Computed values

Crystal	Space group	Case	Method	Remark	Result
α-cristobalite SiO2(101) with 4.9 single silanols per nm²	-	etch step (*O)2SiF2 + HCl(g) + H2O(g) → (*O)SiClF2 + *OH + H2O(g) (HCl breaking the Si-O back bond, with H2O as the proton's relay; once the site has reacted with 1 HF), 1.63 nm² cell	r2SCAN+rVV10	-	product-state length of the new Si-Cl bond 2.02 Å; product-state length of the new O-H bond 0.96 Å
gaseous TaOI2⁺	-	singlet, cation of: diiodooxotantalum	ωB97X-D3(BJ)	-	Hirshfeld partial charge on tantalum 0.91 e; Hirshfeld partial charge on oxygen -0.26 e; Hirshfeld (stockholder) charge of each I atom 0.17 e
the gas-phase reaction B(OEt)3 → BH(OEt)2 + MeCHO	-	-	r2SCAN-D4//PBE0-D3(BJ)	not checked against measurements	reaction enthalpy at 298 K 187.9 kJ mol⁻¹
4H-SiC	-	Ir atom occupying a C lattice site (Ir_C), 4H polytype, quasicubic carbon site, +1 charge state, defect density 1 × 10²⁰ cm⁻³, without phonon-electron scattering	r2SCAN + T-matrix and Boltzmann transport	this method missed its lab check on dopants that give free carriers; the defect's scattering is probably a little low	average phonon-defect scattering rate at 2 THz 45 ns⁻¹; average phonon-defect scattering rate at 3 THz 800 ns⁻¹; average phonon-defect scattering rate at 4 THz 53 ns⁻¹; average phonon-defect scattering rate at 6 THz 38 ns⁻¹; average phonon-defect scattering rate at 8 THz 93 ns⁻¹; average phonon-defect scattering rate at 12 THz 120 ns⁻¹
amorphous indium gallium zinc oxide with an atomic ratio of In:Ga:Zn = 4:1:1	-	O atom (bonded to 3 In; 2.56 Å from the defect) at interstitial H (charge +1; as a hydroxyl; nearest metals In at 2.7 Å, In at 2.7 Å, In at 2.8 Å, In at 3.0 Å and In at 3.1 Å)	HSE06 on r2SCAN geometries	such values missed their lab check; a learned potential made the glass; the structure isn't a minimum in HSE06; includes a lasting rearrangement of the glass	¹⁷O quadrupole coupling constant (C_Q) 5.22 MHz
polar orthorhombic (Pca21) HfO2	-	(001) film at -3% biaxial strain	DFT (LDA)	not checked against measurements	a 5.027 Å; b-axis length 4.828 Å; cell length c 5.109 Å
wz-Ga₀.₇₅Sc₀.₂₅N with a cation-site La concentration of 16.7%	-	cell and ions relaxed to zero stress, one Ga₂₈Sc₁₂La₈N₄₈ SQS cell, single ferroelectric domain	r2SCAN+rVV10	this method missed its lab check	piezoelectric coefficient d33 15.7 pm/V; piezoelectric coefficient d31 -7.2 pm/V; piezoelectric coefficient d15 -8.9 pm/V; d33,f (clamped film, along c) 8.10 pm/V
amorphous In-Zn-O with In:Zn = 1:3	-	Zn atom (bonded to 3 O; to 4 O without the defect; 2.63 Å from the defect) at an O vacancy (charge +2; the missing O was bonded to 4 Zn; nearest metals Zn at 2.4 Å, Zn at 2.5 Å, Zn at 2.6 Å, Zn at 2.6 Å and Zn at 3.3 Å)	LAK on r2SCAN geometries	such values missed their lab check; a learned potential made the glass; includes a lasting rearrangement of the glass	⁶⁷Zn NQCC (C_Q) 51.6 MHz
CH₃CHCH adsorbed on the (010) surface of ScSi with mixed Sc/Si termination (lattice parameters c < a < b)	-	-	rev-vdW-DF2	the program warned about an electronic state	net Bader charge of the adsorbate -0.75 e; Δφ on adsorption at 1.16 nm² per adsorbate 0.10 eV; highest harmonic vibrational frequency of the adsorbate 3008 cm⁻¹
gas-phase ion-pair formation e⁻ + BBr3(NCMe) → BBr2(NCMe)⁺ + Br⁻ + e⁻	-	NCMe: acetonitrile	PBE0-D3(BJ)//ωB97X-D3(BJ)	not checked against measurements	thermodynamic threshold (T = 0 K) 6.02 eV
defect complex of an oxygen vacancy and an added hydrogen atom near the a-HfO₂/a-In₃GaZn₂O₈ heterointerface	-	at a depth of 5.1 Å in amorphous HfO₂ from interface 1	TASK	one site in one model; the passivant doesn't stay bonded at the defect; the same calculation in HSE06 missed its lab check	defect level (+3/+1) above E_V of a-In₃GaZn₂O₈ 1.69 eV
gas-phase dissociative electron attachment e⁻ + MoCl5(NHtBu) → MoCl5⁻ + NHtBu	-	-	PBE0-D3(BJ)//ωB97X-D3(BJ)	not checked against measurements; the neutral has a lower form	thermodynamic threshold (T = 0 K) -2.74 eV
gas-phase reaction Ti(NMe2)4(NHMe2) → Ti(NMe2)4 + HNMe2	-	-	CCSD(T)//PBE0-D3(BJ)	not checked against measurements; a ligand is only loosely held	bond dissociation enthalpy, ΔH_298 23.3 kJ mol⁻¹
AlNi	Pm3̄m	step along [011] on the Al-terminated (100) surface, unreconstructed single-layer step, from vicinal (3 1̄ 1) with terrace width 6.1 Å, most stable edge termination in PBEsol at midpoint chemical potentials, its lowest-coordinated atom being 7-fold coordinated Al, deficient by 1 Al per period relative to the bulk and terraces	DFT-PBEsol	the same calculation in r2SCAN+rVV10 missed its lab check	E_step per period (μ halfway between the pure-element limits) 436 meV; step energy per unit length at chemical potentials midway between the pure-element limits 107.8 meV/Å; step formation energy per period in the Ni-rich limit (μ_Ni of pure Ni) -243 meV; step formation energy per period in the Al-rich limit (μ_Al of pure Al) 1116 meV
0.25 ML O(hcp)/Ru(0001)-(2×2)	-	surface Ru atom (bonded to 9 Ru, and to O and C of the adsorbate; 1.2 Å below the adsorbate-free surface's top heavy atom; one of 2 alike) beside reacted Cr(CO)6 (split into C5CrO5 (on Ru) and CO (on Ru)), areal coverage of 0.99 per square nanometer	PBEsol ΔSCF on r2SCAN+rVV10 geometries	its lab check passed, but had no case like this; other products may be lower	binding energy of the Ru 3d5/2 photoemission line (zero at the Fermi level, calibrated using one measured line) 279.85 eV; XPS chemical shift of Ru 3d5/2 from the substrate component -0.15 eV
V3PN	Cmcm	averaged over orientations, single crystal with fully diffuse surfaces	r2SCAN + a Boltzmann size-effect model	not checked against measurements; its bulk resistivity comes from a calculation that missed its lab check; the mean free path is too short for Boltzmann transport to be reliable	electrical resistivity as a 5 nm thin film at 295 K 80.0 micro-ohm cm; electrical resistivity as a 10 nm thin film at 295 K 73.5 micro-ohm cm; electrical resistivity as a 20 nm thin film at 295 K 70.5 micro-ohm cm; electrical resistivity as a 50 nm thin film at 295 K 68.8 micro-ohm cm